Computed values

[DFT-r2SCAN] V5Sb (Cmmm): magnetic moment per atom = 0.10 μ_B/atom
[DFT-r2SCAN] Sc₄GePTe₂ (P2/m, No. 10): wavelength of the dip in R(λ) = 480 nm, reflectance R(λ_dip) = 36 %
[DFT-r2SCAN] Y₃Ag₂Ga₉ (Immm, No. 71): number of 4d electrons per yttrium atom in filled states = 2.2, centroid of the occupied Y 4d PDOS (E_F = 0) = -2.55 eV, number of 4d electrons per silver atom in filled states = 9.7, centroid of the occupied Ag 4d PDOS (E_F = 0) = -5.80 eV, number of 4s electrons per gallium atom in filled states = 1.1, centroid of the occupied Ga 4s PDOS (E_F = 0) = -7.01 eV
[r²SCAN+rVV10] AgBiTeSe (P63mc): occupied Te 5s band centre relative to the VBM = -10.78 eV, number of 5p electrons per tellurium atom in filled states = 4.6, occupied Te 5p band centre relative to the VBM = -2.22 eV, number of 4p electrons per selenium atom in filled states = 4.6, occupied Se 4p band centre relative to the VBM = -2.57 eV